Relaxed structures from a DFT study of O on Sb's site at the Ga core of the 30° Shockley partial in GaSb (F-43m)

They can include metastable forms and reference structures, such as a clean host or a free molecule. Learned potentials proposed many of the starting structures, and made any amorphous part.

The defect in the dipole's cell (Ga288OSb287, charge +1), relaxed in r2SCAN:
576
Lattice="23.1983 -21.2788 1.0439 21.9976 21.2788 -0.9209 0 0 17.3492" pbc="T T T"
Sb 13.512 10.201 -0.409
Ga 16.023 11.12 -0.297
Ga 31.081 11.051 -0.309
Sb 16.032 13.811 -0.304
Sb 18.603 6.646 -0.21
Sb 26.133 6.62 -0.165
Ga 21.116 7.513 -0.17
Ga 28.629 7.497 -0.218
Sb 28.595 10.149 -0.224
Sb 21.086 10.168 -0.187
Ga 23.593 11.045 -0.176
Ga 18.578 14.613 -0.17
Ga 26.094 14.584 -0.165
Ga 18.671 3.99 -0.132
Ga 26.206 3.968 -0.107
Sb 23.592 13.702 -0.14
Sb 26.118 17.241 -0.087
Sb 18.644 17.272 -0.081
Ga 23.838 0.431 0.046
Ga 21.171 18.16 -0.043
Ga 16.461 0.451 0.057
Sb 14.018 -0.483 0.151
Ga 14.037 -3.147 0.307
Ga 29.074 -3.095 0.252
Sb 34.219 -3.878 0.415
Ga 11.611 -6.832 0.507
Ga 34.205 -6.561 0.521
Sb 11.628 -4.218 0.512
Sb 9.082 -7.594 0.644
Ga 6.608 -3.137 0.774
Ga 36.767 -3.029 0.864
Sb 6.643 -0.457 0.933
Ga 4.207 0.48 1.045
Sb 44.574 -0.451 1.175
Ga 42.104 0.477 1.264
Sb 4.566 3.12 1.31
Sb 36.855 -0.387 1.429
Ga 7.123 3.987 1.377
Sb 7.18 6.649 1.479
Ga 37.294 4.138 1.722
Sb 37.351 6.757 1.704
Ga 9.716 7.5 1.687
Ga 12.252 11.098 1.74
Sb 12.359 3.047 1.829
Ga 32.374 7.535 1.795
Sb 32.349 10.18 1.827
Sb 34.826 3.253 1.851
Ga 14.866 3.982 1.943
Sb 14.808 6.645 1.85
Sb 29.895 6.623 1.937
Ga 17.321 7.544 1.931
Sb 17.296 10.212 1.891
Sb 10.361 -0.676 2.01
Ga 29.962 3.968 2.001
Sb 22.375 6.626 2.009
Ga 24.878 7.503 2.004
Sb 24.843 10.157 1.99
Ga 27.344 11.033 1.952
Ga 19.821 11.061 1.971
Sb 19.83 13.721 2.002
Sb 27.332 13.685 1.985
Ga 22.345 14.597 2.034
Sb 32.526 -0.435 2.138
Sb 19.942 3.098 2.061
Sb 27.475 3.083 2.06
Ga 22.446 3.972 2.073
Sb 22.393 17.255 2.121
Ga 24.904 18.148 2.108
Sb 25.149 -0.452 2.201
Ga 20.1 0.448 2.238
Ga 27.647 0.432 2.151
Sb 17.613 -0.447 2.286
Ga 12.732 0.437 2.263
Sb 20.28 -18.145 2.415
Ga 22.787 -17.255 2.365
Sb 22.842 -14.601 2.442
Ga 25.354 -13.72 2.447
Ga 22.835 -6.634 2.439
Sb 22.773 -3.981 2.367
Ga 17.755 -3.101 2.395
Ga 25.277 -3.104 2.367
Ga 17.858 -13.683 2.52
Sb 25.373 -11.062 2.475
Sb 17.859 -11.039 2.535
Ga 20.359 -10.164 2.481
Ga 27.888 -10.184 2.517
Sb 20.333 -7.513 2.46
Sb 27.879 -7.525 2.488
Ga 15.315 -6.663 2.542
Sb 15.274 -4.008 2.485
Sb 30.356 -3.977 2.466
Ga 32.865 -3.053 2.519
Ga 30.393 -6.637 2.565
Ga 10.338 -3.268 2.62
Sb 32.939 -11.098 2.677
Ga 12.85 -10.224 2.673
Sb 12.836 -7.582 2.7
Sb 35.472 -7.5 2.72
Ga 34.77 0.765 2.72
Ga 7.829 -6.722 2.83
Ga 38.001 -6.641 2.941
Sb 7.842 -4.078 2.889
Sb 38.059 -3.977 3.01
Ga 8.097 0.447 2.999
Ga 40.607 -3.12 3.147
Sb 3.038 -0.462 3.215
Ga 0.569 0.462 3.285
Sb 40.875 -0.465 3.406
Ga 38.422 0.433 3.513
Sb 8.428 3.063 3.534
Sb 38.544 3.113 3.781
Ga 10.996 3.881 3.923
Sb 10.992 6.572 3.889
Ga 36.102 7.591 3.892
Sb 13.513 10.179 3.935
Ga 33.615 4.186 4.014
Sb 33.588 6.789 4.001
Ga 13.512 7.5 3.996
Ga 31.101 11.038 4.025
Sb 18.591 6.65 4.124
Ga 28.641 7.51 4.113
Sb 21.082 10.171 4.144
Sb 28.602 10.161 4.11
Ga 16.035 11.063 4.063
Sb 16.056 13.728 4.079
Sb 16.151 3.095 4.156
Sb 31.207 3.091 4.167
Ga 18.664 3.989 4.206
Ga 26.211 3.967 4.225
Sb 26.146 6.622 4.168
Ga 21.109 7.513 4.167
Ga 23.592 11.049 4.161
Sb 23.598 13.709 4.194
Ga 18.58 14.593 4.18
Ga 26.105 14.591 4.171
Sb 26.152 17.251 4.247
Ga 31.27 0.411 4.313
Sb 23.718 3.088 4.251
Sb 18.637 17.252 4.272
Ga 21.156 18.149 4.308
Sb 28.805 -0.458 4.389
Sb 21.401 -0.444 4.392
Ga 16.297 0.449 4.426
Ga 23.89 0.438 4.365
Sb 24.006 -18.158 4.527
Ga 26.528 -17.261 4.535
Ga 21.511 -3.097 4.526
Sb 13.794 -0.476 4.545
Ga 19.028 -17.249 4.597
Sb 26.598 -14.605 4.62
Ga 21.592 -13.715 4.619
Sb 21.603 -11.06 4.646
Ga 24.11 -10.179 4.64
Sb 24.089 -7.524 4.618
Ga 19.079 -6.638 4.631
Ga 26.599 -6.65 4.641
Sb 19.02 -3.986 4.562
Sb 26.542 -3.995 4.56
Ga 14.01 -3.127 4.649
Ga 29.048 -3.102 4.596
Sb 19.09 -14.597 4.664
Ga 29.122 -13.726 4.682
Sb 29.156 -11.062 4.7
Ga 16.608 -10.172 4.717
Sb 16.586 -7.525 4.699
Sb 34.238 -3.886 4.749
Sb 14.118 -11.064 4.821
Ga 31.68 -10.182 4.818
Sb 31.693 -7.505 4.758
Ga 34.212 -6.573 4.85
Ga 11.55 -6.661 4.858
Sb 11.524 -3.988 4.867
Sb 9.077 -7.59 4.981
Ga 6.666 -3.152 5.107
Ga 36.804 -3.084 5.185
Sb 6.893 -0.482 5.218
Ga 34.883 0.712 5.219
Ga 4.386 0.449 5.351
Sb 44.51 -0.462 5.551
Ga 42.046 0.459 5.634
Sb 4.589 3.105 5.643
Sb 37.168 -0.466 5.665
Ga 7.134 3.975 5.699
Sb 7.188 6.64 5.805
Ga 37.34 4.073 5.966
Sb 37.368 6.705 6.021
Ga 9.72 7.495 6.019
Sb 34.872 3.208 6.097
Ga 12.25 11.092 6.075
Sb 12.32 3.025 6.187
Sb 14.797 6.622 6.197
Ga 32.353 7.575 6.207
Sb 32.342 10.208 6.202
Ga 14.846 3.954 6.29
Ga 29.933 3.986 6.31
Sb 22.378 6.628 6.343
Sb 29.881 6.638 6.285
Ga 17.316 7.518 6.283
Ga 24.883 7.499 6.337
Sb 17.301 10.182 6.251
Sb 24.842 10.153 6.326
Ga 19.824 11.046 6.312
Ga 27.343 11.024 6.293
Sb 19.841 13.704 6.343
Sb 27.326 13.675 6.328
Sb 32.734 -0.387 6.415
Sb 19.95 3.102 6.395
Sb 27.455 3.087 6.407
Ga 22.454 3.973 6.411
Ga 22.352 14.594 6.373
Ga 24.915 18.155 6.435
Ga 27.573 0.435 6.549
Ga 20.132 0.451 6.536
Sb 22.409 17.253 6.454
Sb 25.097 -0.458 6.575
Sb 17.65 -0.45 6.559
Sb 20.25 -18.159 6.744
Ga 22.759 -17.261 6.705
Sb 22.766 -3.987 6.711
Ga 17.758 -3.103 6.721
Ga 25.266 -3.109 6.709
Sb 22.83 -14.606 6.781
Ga 17.86 -13.699 6.849
Ga 25.341 -13.716 6.787
Sb 25.369 -11.06 6.813
Ga 20.355 -10.172 6.822
Sb 20.327 -7.52 6.804
Sb 27.883 -7.52 6.824
Ga 22.828 -6.64 6.782
Sb 15.278 -4.01 6.806
Sb 30.367 -3.964 6.794
Ga 32.878 -3.026 6.831
Ga 12.566 0.419 6.764
Sb 17.858 -11.052 6.875
Ga 27.886 -10.181 6.857
Ga 15.322 -6.663 6.871
Ga 30.4 -6.629 6.896
Sb 32.938 -11.104 7.013
Ga 12.852 -10.226 6.995
Sb 12.841 -7.586 6.976
Sb 35.464 -7.508 7.059
Ga 10.306 -3.267 7.144
Ga 7.824 -6.743 7.178
Ga 37.996 -6.669 7.289
Sb 7.818 -4.099 7.263
Sb 38.048 -4.011 7.356
Ga 40.586 -3.133 7.494
Sb 3.066 -0.452 7.499
Ga 7.93 0.473 7.502
Ga 0.579 0.454 7.596
Sb 10.285 -0.672 7.752
Sb 40.783 -0.474 7.782
Ga 38.333 0.489 7.876
Sb 8.392 3.086 7.89
Sb 38.515 3.134 8.118
Sb 10.983 6.582 8.231
Ga 36.121 7.535 8.227
Ga 10.976 3.895 8.272
Ga 33.633 4.006 8.312
Sb 33.63 6.657 8.328
Ga 13.508 7.505 8.335
Sb 13.514 10.185 8.273
Ga 31.083 11.043 8.389
Ga 16.035 11.07 8.412
Sb 16.058 13.741 8.433
Sb 16.171 3.091 8.493
Sb 31.17 3.119 8.49
Ga 18.672 3.991 8.544
Sb 18.603 6.647 8.468
Sb 26.134 6.619 8.514
Ga 21.117 7.514 8.505
Ga 28.63 7.497 8.466
Sb 28.594 10.148 8.456
Sb 21.085 10.169 8.488
Ga 23.593 11.044 8.499
Sb 23.591 13.701 8.535
Ga 18.59 14.587 8.514
Ga 26.093 14.582 8.51
Ga 31.393 0.482 8.55
Sb 23.714 3.084 8.597
Ga 26.209 3.967 8.576
Sb 18.667 17.243 8.592
Sb 26.117 17.239 8.589
Ga 21.181 18.155 8.642
Sb 28.91 -0.451 8.688
Sb 21.349 -0.446 8.749
Ga 23.843 0.432 8.733
Ga 16.462 0.452 8.732
Sb 14.018 -0.482 8.826
Sb 23.996 -18.166 8.858
Ga 19.018 -17.27 8.936
Ga 26.523 -17.269 8.863
Sb 26.594 -14.612 8.949
Sb 19.004 -3.988 8.903
Sb 26.549 -3.988 8.895
Ga 21.497 -3.099 8.867
Ga 29.058 -3.1 8.925
Sb 19.081 -14.614 9.003
Ga 21.582 -13.723 8.959
Ga 29.122 -13.742 9.012
Sb 21.603 -11.067 8.985
Sb 29.151 -11.075 9.036
Ga 24.109 -10.181 8.98
Sb 16.567 -7.537 9.04
Sb 24.095 -7.525 8.955
Ga 19.061 -6.643 8.971
Ga 26.605 -6.645 8.977
Ga 14.036 -3.146 8.984
Ga 16.593 -10.19 9.054
Sb 31.679 -7.515 9.095
Sb 34.197 -3.901 9.081
Sb 14.103 -11.088 9.16
Ga 31.674 -10.191 9.152
Ga 11.609 -6.831 9.19
Ga 34.193 -6.581 9.184
Sb 11.627 -4.217 9.191
Sb 9.082 -7.6 9.329
Ga 6.607 -3.14 9.449
Ga 36.749 -3.104 9.493
Sb 6.64 -0.46 9.612
Ga 4.204 0.477 9.727
Sb 36.942 -0.473 9.931
Sb 44.513 -0.456 9.895
Ga 42.005 0.433 9.981
Sb 4.565 3.118 9.987
Ga 7.122 3.987 10.053
Sb 7.18 6.649 10.153
Ga 37.339 3.973 10.375
Sb 37.37 6.631 10.375
Ga 9.716 7.501 10.363
Ga 12.252 11.1 10.413
Sb 12.36 3.046 10.505
Sb 34.832 3.206 10.511
Sb 14.811 6.641 10.529
Ga 32.384 7.513 10.523
Sb 32.354 10.163 10.528
Ga 14.867 3.98 10.62
Sb 29.895 6.623 10.627
Ga 17.326 7.53 10.622
Sb 17.305 10.194 10.595
Ga 27.342 11.032 10.631
Sb 10.363 -0.675 10.68
Sb 19.942 3.096 10.738
Sb 27.476 3.081 10.75
Ga 29.961 3.97 10.698
Sb 22.374 6.626 10.685
Ga 24.877 7.502 10.682
Sb 24.842 10.156 10.666
Ga 19.826 11.055 10.655
Sb 19.838 13.714 10.69
Sb 27.332 13.683 10.661
Ga 22.351 14.593 10.715
Sb 32.505 -0.44 10.801
Ga 22.446 3.972 10.751
Sb 22.399 17.251 10.803
Ga 24.907 18.148 10.786
Sb 25.155 -0.454 10.895
Ga 12.733 0.438 10.938
Ga 20.099 0.446 10.915
Ga 27.657 0.429 10.865
Ga 22.75 -17.276 11.044
Sb 22.77 -3.987 11.043
Ga 25.273 -3.107 11.046
Sb 17.611 -0.449 10.962
Sb 20.235 -18.186 11.086
Sb 22.823 -14.62 11.117
Ga 25.338 -13.73 11.123
Sb 20.328 -7.528 11.135
Ga 22.828 -6.642 11.115
Sb 30.342 -3.983 11.133
Ga 17.753 -3.103 11.071
Ga 34.844 0.651 11.11
Ga 17.845 -13.722 11.189
Sb 17.851 -11.071 11.209
Sb 25.364 -11.072 11.15
Ga 20.348 -10.183 11.156
Ga 27.881 -10.19 11.193
Sb 27.873 -7.531 11.162
Ga 15.313 -6.665 11.218
Ga 30.387 -6.641 11.236
Sb 15.273 -4.01 11.161
Ga 32.846 -3.055 11.182
Ga 10.335 -3.264 11.295
Sb 32.94 -11.096 11.351
Ga 12.852 -10.235 11.355
Sb 12.836 -7.591 11.379
Sb 35.47 -7.495 11.388
Ga 7.827 -6.721 11.508
Ga 37.989 -6.627 11.638
Sb 7.841 -4.077 11.565
Sb 38.057 -3.946 11.669
Ga 8.104 0.45 11.67
Ga 40.626 -3.161 11.813
Sb 3.033 -0.462 11.898
Ga 0.559 0.456 11.966
Sb 40.726 -0.511 12.158
Sb 8.432 3.066 12.207
Ga 38.128 0.103 12.263
Sb 38.472 2.889 12.509
Ga 36.12 7.53 12.546
Ga 10.999 3.885 12.597
Sb 10.995 6.578 12.563
Sb 13.514 10.189 12.61
Sb 33.624 6.678 12.699
Ga 13.514 7.506 12.671
Ga 31.098 11.04 12.707
Sb 16.151 3.093 12.832
Ga 33.688 4.045 12.755
Sb 18.595 6.64 12.807
Sb 26.144 6.621 12.847
Ga 21.11 7.511 12.845
Ga 28.638 7.509 12.796
Sb 21.086 10.168 12.825
Sb 28.601 10.16 12.788
Ga 23.594 11.047 12.838
Ga 16.029 11.084 12.75
Sb 16.048 13.763 12.769
Ga 26.108 14.59 12.847
Sb 23.718 3.086 12.929
Sb 31.227 3.077 12.855
Ga 18.665 3.981 12.885
Ga 26.21 3.966 12.908
Sb 23.603 13.706 12.871
Ga 18.584 14.596 12.865
Sb 26.156 17.25 12.923
Ga 23.887 0.435 13.047
Ga 31.364 0.409 13.04
Sb 18.634 17.253 12.961
Ga 21.154 18.149 12.984
Sb 28.874 -0.456 13.087
Sb 21.398 -0.449 13.069
Ga 16.293 0.447 13.101
Sb 23.999 -18.162 13.198
Ga 26.524 -17.258 13.207
Sb 19.018 -3.993 13.237
Sb 26.545 -3.997 13.236
Ga 21.509 -3.102 13.202
Sb 13.791 -0.477 13.22
Ga 18.953 -17.347 13.27
Sb 19.052 -14.668 13.335
Sb 26.6 -14.601 13.292
Ga 21.558 -13.753 13.293
Sb 21.586 -11.088 13.32
Ga 24.095 -10.194 13.314
Sb 24.084 -7.534 13.292
Ga 26.596 -6.654 13.316
Ga 19.074 -6.647 13.304
Ga 14.009 -3.127 13.323
Ga 29.054 -3.106 13.275
Ga 29.126 -13.716 13.355
Sb 29.166 -11.049 13.374
Ga 16.603 -10.19 13.385
Sb 16.582 -7.54 13.371
Sb 31.715 -7.469 13.427
Sb 34.268 -3.795 13.396
Sb 14.122 -11.111 13.486
Ga 31.694 -10.155 13.489
Ga 11.548 -6.657 13.529
Ga 34.243 -6.511 13.509
Sb 11.523 -3.986 13.54
O 36.925 -0.747 13.586
Ga 35.223 0.355 13.59
Sb 9.075 -7.588 13.658
Ga 36.8 -2.689 13.69
Ga 6.668 -3.148 13.781
Sb 6.907 -0.48 13.888
Ga 4.406 0.453 14.014
Sb 44.479 -0.459 14.228
Ga 42.011 0.486 14.292
Sb 4.596 3.111 14.312
Ga 7.14 3.984 14.37
Sb 7.195 6.651 14.477
Ga 37.315 4.042 14.616
Sb 37.372 6.681 14.7
Ga 9.728 7.512 14.69
Ga 12.259 11.126 14.744
Sb 34.97 2.924 14.786
Sb 12.321 3.026 14.862
Sb 14.797 6.625 14.871
Ga 32.369 7.547 14.866
Sb 17.302 10.188 14.923
Sb 32.348 10.187 14.866
Ga 14.846 3.956 14.964
Ga 29.947 3.975 14.993
Sb 22.378 6.626 15.019
Sb 29.889 6.629 14.958
Ga 17.315 7.521 14.958
Ga 24.88 7.5 15.012
Sb 24.842 10.153 15.002
Ga 19.825 11.048 14.99
Ga 27.342 11.027 14.967
Sb 19.843 13.707 15.024
Sb 27.327 13.677 15.004
Ga 22.354 14.594 15.046
Sb 32.929 -0.41 15.087
Sb 19.948 3.096 15.072
Sb 27.465 3.082 15.083
Ga 22.45 3.972 15.085
Sb 22.408 17.254 15.127
Ga 24.917 18.156 15.108
Sb 17.645 -0.453 15.232
Sb 25.112 -0.459 15.248
Ga 20.125 0.446 15.21
Ga 27.595 0.429 15.224
Sb 20.246 -18.144 15.421
Ga 22.762 -17.254 15.375
Sb 22.768 -3.988 15.385
Ga 17.756 -3.107 15.394
Ga 25.27 -3.11 15.385
Ga 12.567 0.42 15.44
Sb 22.829 -14.602 15.453
Ga 17.86 -13.711 15.513
Ga 25.342 -13.713 15.458
Sb 17.854 -11.062 15.545
Sb 25.371 -11.057 15.485
Ga 20.352 -10.177 15.493
Ga 27.889 -10.178 15.53
Sb 20.326 -7.524 15.476
Sb 27.888 -7.519 15.497
Ga 15.32 -6.667 15.541
Ga 22.827 -6.642 15.455
Sb 15.276 -4.014 15.479
Sb 30.375 -3.97 15.47
Ga 32.882 -3.033 15.507
Ga 12.851 -10.232 15.647
Sb 12.84 -7.591 15.639
Ga 30.407 -6.63 15.57
Sb 32.948 -11.081 15.685
Sb 35.464 -7.459 15.724
Ga 7.822 -6.734 15.85
Ga 10.306 -3.263 15.818
Ga 37.955 -6.493 15.907
Sb 7.818 -4.093 15.937
Sb 37.978 -3.754 15.945
Ga 40.56 -3.104 16.17
Sb 3.089 -0.451 16.155
Ga 0.613 0.465 16.235
Ga 7.936 0.478 16.175
Sb 10.287 -0.67 16.431
Sb 40.746 -0.436 16.445
Sb 8.394 3.091 16.563
Sb 38.546 3.326 16.86
Ga 10.978 3.901 16.945
Ga 33.688 3.941 16.934
Sb 10.986 6.59 16.903
Ga 36.105 7.563 16.877
Sb 33.644 6.614 16.974
Ga 13.509 7.517 17.005
Ga 38.491 0.743 17.098
Ga 31.475 0.463 17.203
Sb 16.169 3.09 17.167
Sb 31.205 3.102 17.155
Sb 28.959 -0.448 17.346
Sb 23.712 3.084 17.267
Sb 21.346 -0.447 17.418
Sb 24.01 -18.157 17.522
Ga 26.534 -17.261 17.53
Ga 21.497 -3.1 17.539
Ga 19.082 -17.2 17.627
Sb 26.602 -14.605 17.619
Ga 21.607 -13.694 17.635
Sb 24.103 -7.514 17.628
Ga 19.062 -6.642 17.643
Sb 19.004 -3.987 17.576
Sb 26.562 -3.981 17.569
Sb 19.105 -14.558 17.681
Ga 29.129 -13.734 17.685
Sb 29.159 -11.067 17.709
Sb 21.615 -11.044 17.658
Ga 16.594 -10.186 17.722
Ga 24.121 -10.167 17.653
Sb 16.568 -7.534 17.71
Ga 26.615 -6.637 17.65
Sb 14.097 -11.068 17.819
Ga 31.682 -10.18 17.829
Sb 31.69 -7.502 17.773
